Calculated properties

* CoPd [P-6m2]: PBEsol magnetic moment per atom 1.14 μB per atom [observed: CoPd (Fm-3m): saturation moment per atom = 1.16 μB (extrapolated to 0 K and infinite field, magnetic induction)]
* IrCo3 [Pm-3m]: r²SCAN magnetic moment per atom 1.74 μB per atom
* CrBr2 [P-1], ε_biax = +0.5% in the (001) plane: LDA magnetic moment per atom 0.00 μB per atom
* MnFe4Co2 [Fmm2], ε_biax = +1.6% in the (001) plane: PBE magnetic moment per atom 2.05 μB per atom